Simulation summary

Q: What does DFT (PBEsol) give for the point defect Sb_{Se} (next to 1 Cu) in orthorhombic CuLa2CsSe4 (space group Cmcm) (1 in 16) (remark: doubtful: the moment doesn't fit the electron count, so bands are partly filled on this k-mesh)?
A: The net spin moment of the cell is 0.753 μB and the largest spin moment on one atom is 0.128 μB.